Simulation summary

## A-type La₂O₃, Al(La)–Ge(La) complex, in its lowest form at each charge
hybrid DFT (HSE06) results
remark: depends on the cell's size; an unsure charge correction; its two charges lie on unlike sites or axes; not checked against measurements
pressure coefficient of the transition level's height above the valence band (-1/-3): 60 meV/GPa
pressure coefficient of the transition level's depth below the conduction band (-1/-3): -55 meV/GPa

## α-quartz SiO2 (space group P3221), C on O's site next to interstitial K, in its lowest form at each charge
DFT (r2SCAN) results
remark: depends on the cell's size; not checked against measurements
pressure coefficient of the transition level's height above the valence band (+1/0): -59 meV/GPa
pressure coefficient of the transition level's depth below the conduction band (+1/0): 152 meV/GPa